DFT results

Calculations on the step SiBr* + H* → HBr* + Si* on the (321) facet of Mo with harmonic transition-state theory on RPBE//rev-vdW-DF2 (remark: probably too high; only an estimate, as no saddle converged) yield a 200 °C forward rate constant per site at unit coverages, log10(k/s⁻¹) of -5.3, a 300 °C forward rate constant per site at unit coverages, log10(k/s⁻¹) of -1.8, a 400 °C forward rate constant per site at unit coverages, log10(k/s⁻¹) of 0.7 and a log10 of the reverse reaction rate per site in s⁻¹ at unit coverages and 300 °C of 5.2.

Calculations on the reaction HCN* → CH* + N* on Co/Si-terminated CoSi2(110) with harmonic transition-state theory on rev-vdW-DF2 (remark: this method missed its lab check on barriers) yield a log10 k$_{fwd}$ (s⁻¹) at 200 °C of 2.8, a log10 k$_{fwd}$ (s⁻¹) at 300 °C of 4.6, a log10 k$_{fwd}$ (s⁻¹) at 400 °C of 5.9, a log10 of the reverse reaction rate per site in s⁻¹ at unit coverages and 300 °C of 2.5 and a log10 of the reaction probability per gas-surface collision at 300 °C of -0.4.

With harmonic transition-state theory on RPBE//rev-vdW-DF2, we obtain for TiCl_ads → Ti_ads + Cl_ads on Al$_{3}$Ti(110), Al-terminated a log10 k$_{fwd}$ (s⁻¹) at 200 °C of 0.6, a log10 k$_{fwd}$ (s⁻¹) at 300 °C of 2.7, a log10 k$_{fwd}$ (s⁻¹) at 400 °C of 4.1 and a log10 of the reverse reaction rate per site in s⁻¹ at unit coverages and 300 °C of 12.2.

Calculations on the reaction TiCl2* → TiCl* + Cl* on Si-terminated C49-TiSi2(021) (axes a < c < b) with harmonic transition-state theory on rev-vdW-DF2 (remark: this method missed its lab check on barriers) yield a log10 k$_{fwd}$ (s⁻¹) at 200 °C of 9.6, a log10 k$_{fwd}$ (s⁻¹) at 300 °C of 10.2, a log10 k$_{fwd}$ (s⁻¹) at 400 °C of 10.5 and a log10 of the reverse reaction rate per site in s⁻¹ at unit coverages and 300 °C of 7.5.

With harmonic transition-state theory on r²SCAN+rVV10//rev-vdW-DF2, we obtain for the reaction CH3C(CH2)CHC(CH2)(CH3)O* → dmpd* + O* on Ru(10-15) (dmpd: 2,4-dimethylpentadienyl) (remark: the same calculation in rev-vdW-DF2 missed its lab check on barriers) a log10 k$_{fwd}$ (s⁻¹) at 200 °C of 6.1, a log10 k$_{fwd}$ (s⁻¹) at 300 °C of 7.4, a log10 k$_{fwd}$ (s⁻¹) at 400 °C of 8.3 and a log10 of the reverse reaction rate per site in s⁻¹ at unit coverages and 300 °C of -10.4.

With harmonic transition-state theory on r²SCAN+rVV10//rev-vdW-DF2, we obtain for the reaction Ti(N(CH3)2)3(Cp)* → Ti(cyclo[CCHCHCHCH])(N(CH3)2)3* + H* on Si-terminated TiSi(210) (axes b < c < a) (remark: the same calculation in rev-vdW-DF2 missed its lab check on barriers; the barrier may be too low, as DFT didn't follow the whole path) a log10 k$_{fwd}$ (s⁻¹) at 200 °C of 7.0, a log10 k$_{fwd}$ (s⁻¹) at 300 °C of 8.0, a log10 k$_{fwd}$ (s⁻¹) at 400 °C of 8.6, a log10 of the reverse reaction rate per site in s⁻¹ at unit coverages and 300 °C of -1.2 and a log10 of the reaction probability per gas-surface collision at 300 °C of -0.8.

With harmonic transition-state theory on RPBE//rev-vdW-DF2, we obtain for the reaction Ir(C2H4)2(acac)* + H* → Ir(C2H4)2* + Hacac* on Ir(111) (Hacac: acetylacetone (enol), acac: acetylacetonate) (remark: only an estimate, as no saddle converged) a 200 °C forward rate constant per site at unit coverages, log10(k/s⁻¹) of 13.0, a 300 °C forward rate constant per site at unit coverages, log10(k/s⁻¹) of 13.1, a 400 °C forward rate constant per site at unit coverages, log10(k/s⁻¹) of 13.1 and a log10 of the reverse reaction rate per site in s⁻¹ at unit coverages and 300 °C of 7.3.

With harmonic transition-state theory on rev-vdW-DF2, we obtain for the reaction Mo(cyclo[CCHCHCHCHCH])* → Mo* + cyclo[CCHCHCHCHCH]* on Si-terminated tetragonal MoSi2(112) (remark: this method missed its lab check on barriers; DFT didn't follow the whole path) a log10 k$_{fwd}$ (s⁻¹) at 200 °C of -4.9, a log10 k$_{fwd}$ (s⁻¹) at 300 °C of -1.6, a log10 k$_{fwd}$ (s⁻¹) at 400 °C of 0.7 and a log10 of the reverse reaction rate per site in s⁻¹ at unit coverages and 300 °C of 10.6.

Calculations on IrF$_{3}$_ad → IrF$_{2}$_ad + F_ad on IrSi (011) (Si-terminated, axes b < a < c) with harmonic transition-state theory on r²SCAN+rVV10//rev-vdW-DF2 (remark: the same calculation in rev-vdW-DF2 missed its lab check on barriers; further bonds break past the saddle) yield a log10 k$_{fwd}$ (s⁻¹) at 200 °C of 11.1, a log10 k$_{fwd}$ (s⁻¹) at 300 °C of 11.5, a log10 k$_{fwd}$ (s⁻¹) at 400 °C of 11.8 and a log10 of the reverse reaction rate per site in s⁻¹ at unit coverages and 300 °C of 2.0.

With harmonic transition-state theory on r²SCAN+rVV10//rev-vdW-DF2, we obtain for the reaction NH* + O* → OH* + N* on Al-terminated θ-CuAl2(001) (remark: the same calculation in rev-vdW-DF2 missed its lab check on barriers) a 200 °C forward rate constant per site at unit coverages, log10(k/s⁻¹) of -9.0, a 300 °C forward rate constant per site at unit coverages, log10(k/s⁻¹) of -5.2, a 400 °C forward rate constant per site at unit coverages, log10(k/s⁻¹) of -2.5 and a log10 of the reverse reaction rate per site in s⁻¹ at unit coverages and 300 °C of 5.8.

Calculations on CH$_{2}$C(N)NH* → CH$_{2}$C(N)N* + H* on Ni/Si-terminated NiSi(111) with harmonic transition-state theory on r²SCAN+rVV10//rev-vdW-DF2 (remark: the same calculation in rev-vdW-DF2 missed its lab check on barriers; the surface itself rearranges) yield a log10 k$_{fwd}$ (s⁻¹) at 200 °C of 0.0, a log10 k$_{fwd}$ (s⁻¹) at 300 °C of 2.3, a log10 k$_{fwd}$ (s⁻¹) at 400 °C of 4.0 and a log10 of the reverse reaction rate per site in s⁻¹ at unit coverages and 300 °C of 0.7.

With harmonic transition-state theory on rev-vdW-DF2, we obtain for CHC(CF$_{3}$)O(a) → CC(CF$_{3}$)O(a) + H(a) on the Rh(211) facet (remark: this method missed its lab check on barriers) a log10 k$_{fwd}$ (s⁻¹) at 200 °C of 13.0, a log10 k$_{fwd}$ (s⁻¹) at 300 °C of 13.1, a log10 k$_{fwd}$ (s⁻¹) at 400 °C of 13.1 and a log10 of the reverse reaction rate per site in s⁻¹ at unit coverages and 300 °C of 6.5.

With harmonic transition-state theory on RPBE//rev-vdW-DF2, we obtain for splitting of chemisorbed AlBrCl3 into adsorbed AlCl3 and a bromine adatom on Al-terminated Al3Ta(110) a log10 k$_{fwd}$ (s⁻¹) at 200 °C of 12.1, a log10 k$_{fwd}$ (s⁻¹) at 300 °C of 12.1, a log10 k$_{fwd}$ (s⁻¹) at 400 °C of 12.1 and a log10 of the reverse reaction rate per site in s⁻¹ at unit coverages and 300 °C of 7.7.

With harmonic transition-state theory on r²SCAN+rVV10//rev-vdW-DF2, we obtain for the elementary step SiCl(CH$_{3}$)$_{3}$* + * → SiCl(CH$_{3}$)$_{2}$* + CH$_{3}$* on Co(0001) (remark: the same calculation in rev-vdW-DF2 missed its lab check on barriers; the path may rise further; only an estimate, as no saddle converged; further bonds break past the saddle) a log10 k$_{fwd}$ (s⁻¹) at 200 °C of 1.9, a log10 k$_{fwd}$ (s⁻¹) at 300 °C of 3.6, a log10 k$_{fwd}$ (s⁻¹) at 400 °C of 4.8, a log10 of the reverse reaction rate per site in s⁻¹ at unit coverages and 300 °C of -1.2 and a log10 of the reaction probability per gas-surface collision at 300 °C of -6.9.

With harmonic transition-state theory on RPBE//rev-vdW-DF2, we obtain for the decomposition of adsorbed TaNBr$_{3}$ to adsorbed TaNBr$_{2}$ and adsorbed Br on the nitrogen-terminated (10$\bar{1}$1) face of ε-TaN (remark: no saddle was found on the path) a log10 k$_{fwd}$ (s⁻¹) at 200 °C of 13.0, a log10 k$_{fwd}$ (s⁻¹) at 300 °C of 13.1, a log10 k$_{fwd}$ (s⁻¹) at 400 °C of 13.1 and a log10 of the reverse reaction rate per site in s⁻¹ at unit coverages and 300 °C of 7.3.

With harmonic transition-state theory on RPBE//rev-vdW-DF2, we obtain for the reaction Al(EtCp)Cl2* → AlCl2* + (EtCp)* on Al/Ni-terminated NiAl(110) (remark: the saddle has no imaginary mode on a rigid slab) a log10 k$_{fwd}$ (s⁻¹) at 200 °C of 7.2, a log10 k$_{fwd}$ (s⁻¹) at 300 °C of 8.1, a log10 k$_{fwd}$ (s⁻¹) at 400 °C of 8.8, a log10 of the reverse reaction rate per site in s⁻¹ at unit coverages and 300 °C of 9.8 and a log10 of the reaction probability per gas-surface collision at 300 °C of -8.1.